Calculated properties

compound	case	theory	remark	result
Si in place of one Ru atom 2.1 Å below the Al/Ru-terminated RuAl(110) surface	-	RPBE on rescaled rev-vdW-DF2 geometries	the same calculation in rev-vdW-DF2 missed its lab check on pure metals	substitution energy of Si for Ru relative to bulk Si and bulk Ru 0.09 eV; impurity segregation energy, E(this site) − E(same site type 4.2 Å deep) -0.66 eV
substitutional Ni at the Co site 1.9 Å below the Co/Si-terminated CoSi2(110) surface	-	BEEF-vdW on rescaled rev-vdW-DF2 geometries	the same calculation in rev-vdW-DF2 missed its lab check on pure metals	substitution energy (Ni taken from ferromagnetic solid Ni, Co returned to ferromagnetic solid Co) 0.01 eV; impurity segregation energy, E(this site) − E(same site type 3.8 Å deep) -0.04 eV
amorphous Ru50Zr50 with one Zr atom replaced by Ir	mean across local environments, one per site	r2SCAN	not checked against measurements; a learned potential made the glass; only 1 site gave a value	ΔE_sub, reference: bulk Ir, bulk Zr 1.18 eV
N in place of one Mo atom 3.0 Å below the Mo(100) surface	N relaxes off the site	rev-vdW-DF2	this method missed its lab check on pure metals	substitution energy E_sub with NH3 gas minus 3/2 H2 as the N reservoir and solid Mo as the Mo reservoir 2.01 eV; impurity segregation energy, E(this site) − E(same site type 4.6 Å deep) -0.24 eV
I substituting for one Ru atom at a depth of 3.0 Å in Ru(10-10)	-	BEEF-vdW on rescaled rev-vdW-DF2 geometries	the same calculation in rev-vdW-DF2 missed its lab check on pure metals	I-for-Ru substitutional energy with μ(I) = E(HI, gas) − ½E(H2, gas) and μ(Ru) = E(solid Ru) per atom 3.85 eV; impurity segregation energy, E(this site) − E(same site type 4.6 Å deep) 0.12 eV
N in place of one Ti atom 2.8 Å below the Si/Ti-terminated C54-TiSi2(131) surface	axes a < b < c, N relaxes off the site	r2SCAN+rVV10 on rescaled rev-vdW-DF2 geometries	the same calculation in rev-vdW-DF2 missed its lab check on pure metals	substitution energy E_sub with NH3 gas minus 3/2 H2 as the N reservoir and solid Ti as the Ti reservoir 4.16 eV; impurity segregation energy, E(this site) − E(same site type 4.6 Å deep) -0.38 eV
Sn_Ta defect 3.3 Å beneath the Si-terminated (10-12) surface of TaSi2	-	BEEF-vdW on rescaled rev-vdW-DF2 geometries	the same calculation in rev-vdW-DF2 missed its lab check on pure metals; metastable, as a structure with a displaced host atom lies lower	Sn-for-Ta substitution energy vs. α-Sn(s) and Ta(s) 4.41 eV
substitutional Ag at the Al site 2.2 Å below the Al/Ir-terminated IrAl(110) surface	-	BEEF-vdW on rescaled rev-vdW-DF2 geometries	the same calculation in rev-vdW-DF2 missed its lab check on pure metals	substitution energy of Ag for Al relative to bulk Ag and bulk Al 3.66 eV; impurity segregation energy, E(this site) − E(same site type 4.4 Å deep) 0.26 eV
Ta substituting for one W atom at a depth of 2.2 Å in W(110)	-	rev-vdW-DF2	this method missed its lab check on pure metals	substitution energy of Ta for W relative to bulk Ta and bulk W -0.48 eV; impurity segregation energy, E(this site) − E(same site type 4.4 Å deep) 0.02 eV
substitutional Ti on the Rh site 0.5 Å below the Si-terminated (011) surface of MnP-type RhSi	shortest axis b, longest axis c	BEEF-vdW on rescaled rev-vdW-DF2 geometries	the same calculation in rev-vdW-DF2 missed its lab check on pure metals	substitution energy of Ti for Rh relative to bulk Ti and bulk Rh 1.05 eV; impurity segregation energy, E(this site) − E(same site type 3.3 Å deep) 0.21 eV
Ta_Co defect 0.2 Å beneath the Al/Co-terminated (110) surface of CoAl	-	rev-vdW-DF2	this method missed its lab check on pure metals	substitution energy of Ta for Co relative to solid Ta and ferromagnetic bulk Co 1.51 eV
Rh in place of one Sc atom 2.6 Å below the Al/Sc-terminated Al3Sc(111) surface	-	BEEF-vdW on rescaled rev-vdW-DF2 geometries	the same calculation in rev-vdW-DF2 missed its lab check on pure metals	substitution energy of Rh for Sc relative to bulk Rh and bulk Sc 0.28 eV; impurity segregation energy, E(this site) − E(same site type 4.9 Å deep) -0.62 eV